First-principles data

We ran r2SCAN+rVV10 on Sn2TeAt2 [R-3m] and found that its mean Bader charge on tin atoms is 0.76 e, its mean Bader charge on tellurium atoms is -0.74 e and its mean Bader charge on astatine atoms is -0.39 e.
When Cu3Cr4S8 [R3m] is calculated with r²SCAN, the mean Bader charge on copper atoms is 0.59 e, the mean Bader charge on chromium atoms is 1.38 e and the mean Bader charge on sulfur atoms is -0.91 e.
We ran r²SCAN on C8 Sr1 [Fddd, orthorhombic] and found that its mean Bader charge on strontium atoms is 1.43 e and its mean Bader charge on carbon atoms is -0.18 e.
When In2 Mo3 O12 [Pbcn, orthorhombic] is calculated with r²SCAN, the mean Bader charge on indium atoms is 2.14 e, the mean Bader charge on molybdenum atoms is 2.78 e and the mean Bader charge on oxygen atoms is -1.05 e.
When Fe3 O24 P6 Sn2 Ti1 [R3, rhombohedral] is calculated with r2SCAN+U, the mean Bader charge on iron atoms is 2.06 e, the mean Bader charge on titanium atoms is 2.52 e, the mean Bader charge on tin atoms is 1.79 e, the mean Bader charge on phosphorus atoms is 3.90 e and the mean Bader charge on oxygen atoms is -1.49 e.
When Hg1 Sb2 Se4 [C2/m, monoclinic] is calculated with r2SCAN+rVV10, the mean Bader charge on mercury atoms is 0.41 e, the mean Bader charge on antimony atoms is 1.03 e and the mean Bader charge on selenium atoms is -0.62 e.
When HfZrPt6 [P4/mmm] is calculated with r²SCAN, the mean Bader charge on hafnium atoms is 2.01 e, the mean Bader charge on zirconium atoms is 1.97 e and the mean Bader charge on platinum atoms is -0.66 e.
We ran r²SCAN on Au2 Cu5 Pt2 [C2/m, monoclinic] and found that its mean Bader charge on platinum atoms is -0.45 e, its mean Bader charge on copper atoms is 0.30 e and its mean Bader charge on gold atoms is -0.30 e.
We ran r2SCAN+rVV10 on O3 Pb1 Ti1 [C2/m, monoclinic] and found that its mean Bader charge on lead atoms is 1.37 e, its mean Bader charge on titanium atoms is 2.33 e and its mean Bader charge on oxygen atoms is -1.23 e.
We ran r²SCAN on As1 La1 Pd1 [P-6m2, hexagonal] and found that its mean Bader charge on lanthanum atoms is 1.65 e, its mean Bader charge on palladium atoms is -0.69 e and its mean Bader charge on arsenic atoms is -0.96 e.
We ran r²SCAN on Ba1 Ca2 Pt1 [Cmcm, orthorhombic] and found that its mean Bader charge on barium atoms is 0.86 e, its mean Bader charge on calcium atoms is 0.89 e and its mean Bader charge on platinum atoms is -2.63 e.
We ran r²SCAN on Ba3 In2 Sn9 [Immm, orthorhombic] and found that its mean Bader charge on barium atoms is 1.25 e, its mean Bader charge on indium atoms is -0.07 e and its mean Bader charge on tin atoms is -0.40 e.
When Mo1 O6 Y2 [P42/mnm, tetragonal] is calculated with r²SCAN, the mean Bader charge on yttrium atoms is 2.27 e, the mean Bader charge on molybdenum atoms is 2.93 e and the mean Bader charge on oxygen atoms is -1.25 e.
When Ag2 F6 Pd1 [P42/mnm, tetragonal] is calculated with r²SCAN, the mean Bader charge on silver atoms is 0.94 e, the mean Bader charge on palladium atoms is 1.78 e and the mean Bader charge on fluorine atoms is -0.61 e.
We ran r²SCAN on Ba2 O16 Ti7 [R-3, rhombohedral] and found that its mean Bader charge on barium atoms is 1.55 e, its mean Bader charge on titanium atoms is 2.34 e and its mean Bader charge on oxygen atoms is -1.22 e.
We ran r²SCAN on Ag2 Au1 Sr8 [C2/m, monoclinic] and found that its mean Bader charge on strontium atoms is 0.94 e, its mean Bader charge on silver atoms is -2.39 e and its mean Bader charge on gold atoms is -2.75 e.
We ran r²SCAN on ScFeGa3 [Pm-3m] and found that its mean Bader charge on scandium atoms is 1.46 e, its mean Bader charge on iron atoms is -0.27 e and its mean Bader charge on gallium atoms is -0.40 e.
We ran r2SCAN+rVV10 on Ca1 Ni1 Si1 Sr1 [R3m, rhombohedral] and found that its mean Bader charge on strontium atoms is 1.06 e, its mean Bader charge on calcium atoms is 0.86 e, its mean Bader charge on nickel atoms is -0.99 e and its mean Bader charge on silicon atoms is -0.94 e.
When LaPd2Sn [P63/mmc] is calculated with r²SCAN, the mean Bader charge on lanthanum atoms is 1.59 e, the mean Bader charge on palladium atoms is -0.82 e and the mean Bader charge on tin atoms is 0.05 e.
We ran r²SCAN on Ga3 Ge1 Ni12 [P4/mmm, tetragonal] and found that its mean Bader charge on nickel atoms is -0.13 e, its mean Bader charge on gallium atoms is 0.46 e and its mean Bader charge on germanium atoms is 0.22 e.
We ran r2SCAN+rVV10 on Ga1 I4 K1 Na2 [P2/m, monoclinic] and found that its mean Bader charge on potassium atoms is 0.81 e, its mean Bader charge on sodium atoms is 0.87 e, its mean Bader charge on gallium atoms is 0.57 e and its mean Bader charge on iodine atoms is -0.78 e.
When Cl6 In1 Li1 Th1 [P-31c, trigonal] is calculated with r2SCAN+rVV10, the mean Bader charge on lithium atoms is 0.92 e, the mean Bader charge on indium atoms is 0.85 e, the mean Bader charge on thorium atoms is 2.62 e and the mean Bader charge on chlorine atoms is -0.73 e.
When Br6 Mg1 Np1 [C2/m, monoclinic] is calculated with r2SCAN+rVV10, the mean Bader charge on magnesium atoms is 1.72 e, the mean Bader charge on neptunium atoms is 2.15 e and the mean Bader charge on bromine atoms is -0.64 e.
When K1 Mn1 Np1 O6 [P312, trigonal] is calculated with r2SCAN+U, the mean Bader charge on potassium atoms is 0.90 e, the mean Bader charge on manganese atoms is 1.98 e, the mean Bader charge on neptunium atoms is 2.92 e and the mean Bader charge on oxygen atoms is -0.97 e.